With r2SCAN+rVV10 with HSE06 band edges, we obtain for the Pnma ThS2(100)/C2/m Ga2O3(100) heterointerface a barrier height for holes going from ThS2 to Ga2O3 of 0.796 eV and a barrier height for electrons going from Ga2O3 to ThS2 of -1.72 eV.

Calculations on I41/amd Sn(101) on P4/mbm Nb3B2(110) with r2SCAN+rVV10 yield an ideal work of separation of 3.20 J/m^2, a shortest interatomic distance across the interface of 2.92 Å and a V_CPD of -0.634 eV.

With a dielectric-dependent hybrid+SOC, we obtain for the β-(AlxGa1−x)2O3 (x = 0.375)/β-AlInxGa1−xO3 (x = 0.25) heterojunction grown on β-Ga2O3(001) a barrier height for electrons going from β-Al0.75Ga1.25O3 to β-AlIn0.25Ga0.75O3 of -0.103 eV, a calculated band gap E_g of β-Al0.75Ga1.25O3 of 5.71 eV and a calculated band gap E_g of β-AlIn0.25Ga0.75O3 of 5.71 eV.

With r2SCAN+rVV10, we obtain for Im-3m K(110) on P63/mmc WS2(0001) (remark: this method failed a lab check: work of separation) an ideal work of separation of 0.571 J/m^2.

With r2SCAN+rVV10, we obtain for P63/mmc Tm(10-10) on I41/a BaMoO4(101) (remark: this method failed a lab check: work of separation) an ideal work of separation of 4.44 J/m^2.

With r2SCAN+rVV10, we obtain for Fm-3m YH2(111) on R-3m Bi2GeTe4(0001) a shortest interatomic distance across the interface of 2.93 Å and an interface dipole of -2.02 eV.

With r2SCAN+rVV10, we obtain for Immm Sr2PdO3(001) on Fd-3m La2Hf2O7(110) an ideal work of separation of 1.14 J/m^2, a shortest interatomic distance across the interface of 2.09 Å and an interface dipole of -1.18 eV.

Calculations on the F-43m AlP(110)/I41/amd HfSiO4(101) heterointerface with r2SCAN+rVV10 with HSE06 band edges yield a barrier height for holes going from AlP to HfSiO4 of 3.06 eV and a barrier height for electrons going from HfSiO4 to AlP of -1.96 eV.

Calculations on Immm Na2PtO2(001) on P42/mnm SnO2(110), lattice match 3 with r2SCAN+rVV10 yield an ideal work of separation of 0.954 J/m^2, a shortest interatomic distance across the interface of 2.37 Å and an interface dipole of -2.64 eV.

Calculations on the In0.625Al0.125Ga0.25Sb/InSb heterojunction grown on InSb(001) with HSE06+SOC yield a barrier height for electrons going from In0.625Al0.125Ga0.25Sb to InSb of -0.0240 eV, a barrier height for holes going from In0.625Al0.125Ga0.25Sb to InSb of 0.0488 eV, a calculated band gap E_g of In0.625Al0.125Ga0.25Sb of 0.0523 eV and a calculated band gap E_g of InSb of 0.0771 eV.

With r2SCAN+rVV10 with HSE06 band edges, we obtain for phosphorene on GaSe a barrier height for electrons going from GaSe to phosphorene of -0.432 eV.

With r2SCAN+rVV10, we obtain for I-42d SiO2(110) on Ibam SiSe2(110) an ideal work of separation of 0.295 J/m^2, a shortest interatomic distance across the interface of 1.64 Å and an interface dipole of -0.969 eV.

Calculations on a Tl(0001)/HfO2(111) (baddeleyite structure) stack with r2SCAN+rVV10 yield an equilibrium interfacial distance d_0 of 2.41 Å.

Calculations on Cmcm ZrSi2(010) on P63mc CdSe(11-20) with r2SCAN+rVV10 (remark: this method failed a lab check: work of separation) yield an ideal work of separation of 1.58 J/m^2.

Calculations on the (010) surface plane of AlGa3N4 (space group Pm, #6) with r2SCAN+rVV10 yield a surface energy of 2.39 J/m^2.

Calculations on the (110) surface plane of CoInTc (space group I4mm, #107) with DFT (r2SCAN) yield a surface energy of 1.51 J/m^2.

Calculations on Bi3In4Sb (space group P-43m, #215) (partner: MgO(001), face: (1 1 0)) with r2SCAN+rVV10 yield a work of adhesion to the MgO(001) surface from r2SCAN with the rVV10 van der Waals correction of 0.25 J/m^2.

Calculations on F-43m ZnTe(100) on I4/mcm SrS2(001) with r2SCAN+rVV10 yield an ideal work of separation of 1.59 J/m^2, a shortest interatomic distance across the interface of 2.31 Å and an interface dipole of -0.333 eV.

With r2SCAN+rVV10 with HSE06 band edges, we obtain for the Fm-3m SnF3(100)/I4/mmm Ca4As2O(001) heterointerface a barrier height for holes going from SnF3 to Ca4As2O of -3.05 eV and a barrier height for electrons going from Ca4As2O to SnF3 of -0.934 eV.

With r2SCAN+rVV10 with HSE06 band edges, we obtain for the Fm-3m Ag(100)/Pnma CaSc2O4(001) contact (remark: this method failed a lab check: a barrier's change between two metals on one substrate) an electron Schottky barrier of 1.86 eV and a hole Schottky barrier of 3.34 eV.

Calculations on Fm-3m TiC(100) on C2/c LuNbO4(110) with r2SCAN+rVV10 (remark: this method failed a lab check: work of separation) yield an ideal work of separation of 0.967 J/m^2.

With r2SCAN+rVV10, we obtain for P-3m1 La2O2S(01-11) on F-43m AlP(110) an ideal work of separation of 0.828 J/m^2, a shortest interatomic distance across the interface of 1.74 Å and an interface dipole of -1.57 eV.

Calculations on MgNi16Y2 (space group R3m, #160) with DFT (r2SCAN) yield a ρ of 7.98 g/cm^3, an energy above the lowest-energy combination of other phases of 24 meV atom⁻¹, a cohesive energy (E_coh) of 4.63 eV per atom and a DOS(E_F) of 1.02 per eV per atom.

With r2SCAN+rVV10, we obtain for Pnma IrSi(101) on Pnma YF3(010) a shortest interatomic distance across the interface of 2.47 Å and an interface dipole of 0.743 eV.